formula; system; method; remark; r‡(Si–C) for the reacting atoms [Å]; r‡(Al–O) for the reacting atoms [Å]; r‡(Si–O) for the reacting atoms [Å]; r‡(Al–C) for the reacting atoms [Å]
amorphous SiO2 with 4.1 OH/nm²; "reaction O-[C3H9Si]* + AlMe2(OiPr) → O-AlMe(OiPr)* + [C3H9Si]Me (AlMe2(OiPr) = isopropoxodimethylaluminium) at a full inhibitor layer of (dimethylamino)trimethylsilane (bound by SiMe3(NMe2) + H* → SiC3H9* + C2H7N; 2.8 per nm²), less one molecule per cell,, A = 1.45 nm² per cell"; r²SCAN+rVV10; "one patch of a glass that a learned potential made; the slab has a lower form"; 2.36; 1.79; 2.19; 2.07